Computed values

formula	system	method	remark	thermochemical threshold energy at 0 K [eV]
gas-phase dissociative ionization e⁻ + tmeda → (CH3)2NCH2CH2 + NMe2⁺ + 2 e⁻	parent molecule: tetramethylethylenediamine	ωB97M-V//ωB97X-D3(BJ)	a ground state's spin is unsure; the ion is taken intact, though it has a lower isomer	12.09
the gas-phase dissociative electron attachment e⁻ + Sr(C5Me5)2 → Sr(C5Me5)⁻ + C5Me5	-	PBE0-D3(BJ)//ωB97X-D3(BJ)	not checked against measurements	2.54
the gas-phase dissociative ionization e⁻ + GaOF → GaF⁺ + O + 2 e⁻	-	r2SCAN-D4//ωB97X-D3(BJ)	not checked against measurements	13.48
gas-phase dissociative electron attachment e⁻ + AlMe2Ph → AlMe2 + Ph⁻	-	r2SCAN-D4//ωB97X-D3(BJ)	not checked against measurements	2.86
polar dissociation of an isolated Mo(CO)(N2) molecule to Mo(N2)⁻ and CO⁺ by electron impact	-	PBE0-D3(BJ)//ωB97X-D3(BJ)	not checked against measurements; a ground state's spin is unsure	15.07
gas-phase ion-pair dissociation e⁻ + CFClBr → CClBr⁺ + F⁻ + e⁻	-	B2GP-PLYP-D3(BJ)//ωB97X-D3(BJ)	not checked against measurements	9.68
gas-phase dissociative electron attachment e⁻ + MoCp2H2 → MoCpH2⁻ + Cp	-	ωB97M-V//ωB97X-D3(BJ)	not checked against measurements; the double hybrid and the other functionals disagree	3.77
gas-phase ion-pair dissociation e⁻ + AlH2(NH3) → AlH(NH3)⁺ + H⁻ + e⁻	-	r2SCAN-D4//ωB97X-D3(BJ)	not checked against measurements	8.38
gas-phase dissociative electron attachment e⁻ + ZnCl2(NMe3) → ZnCl(NMe3) + Cl⁻	-	PBE0-D3(BJ)//ωB97X-D3(BJ)	not checked against measurements	1.09
gas-phase EI fragmentation pathway CH4 + e⁻ → CH3 + H⁺ + 2e⁻	-	CCSD(T)//ωB97X-D3(BJ)	-	18.04
gas-phase dissociative ionization e⁻ + PCl2(NHMe) → PCl(NHMe) + Cl⁺ + 2 e⁻	-	B2GP-PLYP-D3(BJ)//ωB97X-D3(BJ)	not checked against measurements	16.32
gas-phase dissociative electron attachment e⁻ + RuCpEt(CO)2 → RuCpEt(CO)⁻ (rearranged) + CO	-	PBE0-D3(BJ)//ωB97X-D3(BJ)	not checked against measurements	0.96
the gas-phase dissociative electron attachment e⁻ + HfF3 → HfF2 + F⁻	-	CCSD(T)//ωB97X-D3(BJ)	not checked against measurements; the spin-orbit correction may lower a closed shell slightly too much	3.20
the gas-phase dissociative ionization e⁻ + YCp2 → YCp⁺ + Cp + 2 e⁻	-	B2GP-PLYP-D3(BJ)//ωB97X-D3(BJ)	not checked against measurements	9.76
fragmentation of an isolated Mg(OH)2 molecule into Mg(OH)⁻ and OH upon electron attachment	-	PBE0-D3(BJ)//ωB97X-D3(BJ)	not checked against measurements	3.31
O-atom loss on electron ionization of gaseous WOS (products: WS⁺ + O + 2 e⁻)	-	PBE0-D3(BJ)//ωB97X-D3(BJ)	not checked against measurements; a ground state's spin is unsure	14.33